compound  space group  case  functional  remark  result
β-Si3N4(0001) with 6.0 NH2 and 6.0 NH per nm²  -  band of the rock of CH3 bonded to N (the highest in wavenumber of 4 such; 2 modes per cell) at the reacting site after the step N-H* + HfCp(NMe2)3 → N-Hf(C5H5)(NMe2)2* + HNMe2, 1.5 nm² cell  r2SCAN+rVV10  not checked against measurements; the product may have lower forms  IR intensity per cell with the field normal to the surface 3.2 km/mol
reaction Ta(N(CH3)2)5* → Ta(CH3NCH2)(N(CH3)2)4* + H* on Si-terminated TaSi2(10-12)  -  -  harmonic transition-state theory on RPBE//rev-vdW-DF2  the barrier may be too low, as DFT didn't follow the whole path  log10 of the reverse rate constant in s⁻¹ at 300 °C, per site at unit coverages 13.1; log10 of the reactive sticking coefficient at 300 °C -19.6
an isolated pair of neutral H and Re atoms  -  lowest electronic state found, classical scattering by the repulsive part of the potential, by centre-of-mass energy  scalar-relativistic PBE0  not checked against measurements  transport cross section at 100 eV 1.19 Å²; transport cross section at 300 eV 0.587 Å²; transport cross section at 1000 eV 0.227 Å²; transport cross section at 3000 eV 0.0841 Å²
gaseous SiMe2(SMe)  -  name: (methanethiolato)dimethylsilicon  ωB97X-D3(BJ)  -  silicon–carbon distance (centre to ligand) 1.875 Å; distance between the silicon and sulfur atoms 2.128 Å; C–Si–C angle 111 deg; minimum C-Si-S angle 106 deg; largest C–Si–S bond angle 111 deg
AlN  -  vacancy on the Al sublattice (VAl), total magnetization (μB): 1 for q = -2, 0 for q = -3, metastable minimum for q = -2  DFT-HSE06  such values missed their lab check  structural relaxation energy of the q = -2 state from the atomic positions of the q = -3 state 0.65 eV; electron–phonon coupling strength (Huang–Rhys factor) in charge state -2, from the geometry of charge state -3 10; effective vibrational energy ħΩ of the charge -2 state along the -2/-3 configuration coordinate 52 meV; structural relaxation energy of the q = -3 state from the atomic positions of the q = -2 state 0.83 eV; electron–phonon coupling strength (Huang–Rhys factor) in charge state -3, from the geometry of charge state -2 13; effective vibrational energy ħΩ of the charge -3 state along the -2/-3 configuration coordinate 57 meV
gas-phase dissociative electron attachment e⁻ + Mg(OH)(OtBu) → Mg(OH)⁻ + OtBu  -  -  PBE0-D3(BJ)//ωB97X-D3(BJ)  not checked against measurements  thermochemical threshold at 0 K 2.76 eV
N_O in amorphous In-Ga oxide (In:Ga = 3:1)  -  O site originally coordinated by two Ga at 1.89 and 1.98 Å and two In at 2.15 and 2.45 Å  HSE06 (relaxed in HSE06)  a learned potential made the glass; not checked against measurements, and a related check on crystals missed; one site in one model  effective correlation energy U -0.81 eV
rutile TiO2 with 1 Ti replaced by Hf in a supercell of 8 formula units  -  epitaxial (001) film, +2% in-plane biaxial strain, C2 symmetry  r2SCAN+rVV10  not checked against measurements  strain energy E_strain relative to the zero-stress cell 27.4 meV per formula unit; average biaxial stress (+ tensile, − compressive) 6.3 GPa
hydroxylated α-Al2O3(0001), with 15.3 bridging OH per nm²  -  band of the O-H stretch of hydrogen-bonded OH bonded to two Al and Hf (one mode per cell) at the reacting site after the step O-H* + Hf(OMe)4 → O-Hf(OMe)3* + MeOH, 1.4 nm² cell  DFT-PBEsol  not checked against measurements; the product may have lower forms; rough, from few k-points  infrared intensity per cell, sum of the two in-plane polarizations 270 km/mol
gas-phase dissociation InCl3(PMe3) → InCl3 + PMe3  -  -  PBE0-D3(BJ)//ωB97X-D3(BJ)  not checked against measurements  bond dissociation energy D_0 1.59 eV
interstitial O in amorphous In-Ga-Zn-O with an In:Ga:Zn atomic ratio of 5:1:6  -  site that forms a peroxide in charge state 0, with one O bonded to Zn at 2.04 Å and In at 2.22 Å and the other to In at 2.36, 2.44 and 2.47 Å  HISS  a learned potential made the glass; not checked against measurements, and a related check on crystals missed; one site in one model; includes a lasting rearrangement of the glass  transition level ε(0/2−) measured down from the CBM 1.17 eV; transition level ε(0/2−) measured from the VBM 1.94 eV
Al-N cleavage by HCl(aq) in a model of AlN in alkali (cluster: [Al(OH)3-NH2]⁻)  -  3 extra explicit H2O, [preassociated etchant] = 1 M, via initial coordination of the entering group to the metal  r2SCAN-D4/SMD//B3LYP-D4  this method missed its lab check; the change with temperature is unreliable; the metal has fewer neighbors than in many solids, so may react far more easily than its film; the metal may hold too few waters; ωB97M-V's barriers on metals are below measured ones  log10 of the Eyring rate constant per bond (s⁻¹) at 80 °C and 1 M preassociated etchant 6.6
Al(C2H5)2Cp adsorbed on Al/Ir-terminated IrAl(110)  -  -  optB88-vdW//rev-vdW-DF2  the same calculation in rev-vdW-DF2 missed its lab check on binding energies  harmonic Gibbs free energy of adsorption at 10 Pa and 200 °C -1.30 eV; harmonic Gibbs free energy of adsorption at 10 Pa and 300 °C -0.95 eV; harmonic Gibbs free energy of adsorption at 10 Pa and 400 °C -0.60 eV
heterobilayer with MoS2 on top of polar CuInP2S6  -  2×2 on 1×1 supercell, polar layer strained to match, polarization pointing away from MoS2, which sits on the Cu-free side  rev-vdW-DF2  not checked against measurements  valence band maximum with respect to the top-surface vacuum level -6.168 eV; E_CBM − E_vac (top side) -5.308 eV
H at an interstitial site in low-density amorphous InGaZnO4, ρ = 5.24 g cm⁻³  -  EF at the CBM, referenced to ½H2  HSE06 (relaxed in HSE06)  a learned potential made the glass; not checked against measurements  standard deviation over samples of the formation energy at the most stable site, charge +1 0.16 eV; sample-to-sample standard deviation of the defect formation energy at the lowest-energy site (q = -1, only hydride configurations counted at q = -1) 0.23 eV
reaction AlH3(N(CH3)3)* → AlH3* + N(CH3)3* on Al/Sc-terminated Al3Sc(111) precovered with 10.3 Sc per nm²  -  1.16 nm² surface supercell  harmonic transition-state theory on r2SCAN+rVV10//rev-vdW-DF2  the same calculation in rev-vdW-DF2 missed its lab check on clean surfaces' barriers; may include the slab's own magnetism; may be too fast, as any rise to the separated fragments isn't counted; further bonds break past the saddle  log10 of the reactive sticking coefficient at 300 °C 0.0
AlRh  Pm-3m  isolated [111] nanowire with a diameter of 1.55 nm, made, 74 atoms per unit cell, composition Al37Rh37  PBEsol on rescaled r2SCAN geometries  a slightly lower magnetic state may exist  density of states at the Fermi level 0.720 states/(eV atom)
N vacancy close to the Al0.25Ga0.75N(0001)/Al2O3 interface  -  6.1 Å deep in Al0.25Ga0.75N from interface 2, the N-polar (000-1) face of Al0.25Ga0.75N in contact with Al2O3, coordinated by 1 Al and 3 Ga  DFT-HSE06  one site in one model; this method missed its lab check  U_eff (q = +2) -0.06 eV; U_eff (q = +1) 2.79 eV; U_eff (q = 0) 0.21 eV
amorphous In-Zn oxide (In:Zn = 1:3)  -  In atom (neighbours O at 2.03, 2.09, 2.12, 2.24 and 2.26 Å; nearest metal Zn at 3.01 Å; 3.2 Å from the defect) at interstitial H (charge 0; as H on metal; nearest metals Zn at 1.8 Å, Zn at 2.0 Å, In at 2.3 Å, In at 3.0 Å and Zn at 3.1 Å)  DFT-r2SCAN  a learned potential made the glass; the structure isn't a minimum in HSE06; this form is never the stable one in HSE06  integrated s spin density within the atom's PAW sphere -0.002 electrons; p-orbital spin population in the atom's PAW sphere -0.001 electrons; net spin of d character in the atom's projector augmented-wave sphere 0.000 electrons
dimerized Si0.5Ge0.5(100)-(2×1) with all dimer atoms singly capped by chlorine  -  etch step (*Ge)(*Si)GeCl2 + Cl2(g) → (*Ge)GeCl3 + *SiCl (Cl2 breaking the Ge-Si back bond; once the site has reacted with 1 Cl2), at the Ge that starts bonded to Cl at 2.18, Cl at 2.27, Si at 2.44 and Ge at 2.52 Å, whose 2.44 Å bond breaks, 1.22 nm² cell  rev-vdW-DF2//r2SCAN+rVV10  not checked against measurements; includes the strain of a crowded layer; one random arrangement of the alloy  E_rxn (product minus isolated reactants) -2.32 eV
aqueous Ge-O scission with HF as the etching species (GeH2(SiH3)-OH cluster for SiGe)  -  3 extra explicit H2O, [etchant] = 1 M, associative pathway  PBE0-D3(BJ)/SMD//B3LYP-D4  this method missed its lab check  Gibbs free energy of the reactant complex relative to the separated reactants at 25 °C 12.9 kJ/mol; ΔG(separated reactants → TS1) for Ge-F formation with 4 H transfers at 25 °C 60.9 kJ/mol; ΔG(INT) vs. separated reactants (adduct, 25 °C) 15.2 kJ/mol; relative Gibbs energy of the post-reaction complex (25 °C, separated reactants as zero) 14.3 kJ/mol
methylated amorphous SiO2 with 2.8 × 10¹⁴ Si-CH3/cm² and 1.4 × 10¹⁴ OH/cm² (SiOCH model)  -  reaction [C3H8Si]H* + RuO4 → [C3H8Si]ORuO2(OH)* at a full inhibitor layer of (dimethylamino)trimethylsilane (bound by SiMe3(NMe2) + H* → SiC3H9* + C2H7N; 0.7 per nm²), 1.45 nm² slab cell, gas phase at 10 Pa  transition-state theory on rev-vdW-DF2//r2SCAN+rVV10  not checked against measurements; an unconfirmed saddle; one patch of a glass that a learned potential made; the slab may have a lower form; with estimated vibrations  Arrhenius activation energy for reaction from the adsorbed state (250 °C) 1.18 eV; log10 k_fwd (k_fwd in s⁻¹, adsorbed reactant) at 250 °C 0.4; log10(k_rev/s⁻¹) at 250 °C 1.2; lg(rf / s⁻¹) per site, reverse reaction excluded, T = 250 °C -7.3
fully oxygen-covered TiN(111), with the O adatoms extending the N sublattice and a third of them carrying H  -  surface Ti atom (bonded to 2 O and 3 N, and to N of the adsorbate; 1.0 Å below the adsorbate-free surface's top heavy atom; one of 2 alike) beside adsorbed atomic N, at a coverage of 1.08/nm²  PBEsol ΔSCF on r2SCAN+rVV10 geometries  its lab check passed, but had no case like this; an idealized termination; its calibration, in a metal, may not carry over; a bond of the surface opens  binding energy Eb of the titanium 2p3/2 level with respect to the Fermi energy after calibration to one experimental line 455.29 eV
a 2-atom Ni cluster on monolayer h-BN  -  lowest flat-lying form  r2SCAN+rVV10  -  minimum Ni–Ni distance within the cluster 2.22 Å; minimum distance to surface N atoms 2.00 Å; Σq_Bader over the cluster atoms 0.17 e; net spin magnetisation of the cluster by Hirshfeld partitioning 2.0 μB; cluster/support interaction energy with the isolated cluster kept at its adsorbed geometry (positive for attraction) 1.15 eV